Simulation summary

According to G0W0@ωB97X-D3(BJ)//ωB97X-D3(BJ), gaseous 4-ClC6H4NH2 (name: 4-chloroaniline) (remark: not checked against measurements) has a binding energy of occupied level 16 (counted from the highest, with levels of like energy grouped) of 20.3 eV, a binding energy of occupied level 17 (counted from the highest, with levels of like energy grouped) of 22.6 eV, a binding energy of occupied level 18 (counted from the highest, with levels of like energy grouped) of 23.8 eV, a binding energy of occupied level 19 (counted from the highest, with levels of like energy grouped) of 25.3 eV, a binding energy of occupied level 20 (counted from the highest, with levels of like energy grouped) of 27.0 eV and a binding energy of occupied level 21 (counted from the highest, with levels of like energy grouped) of 28.8 eV.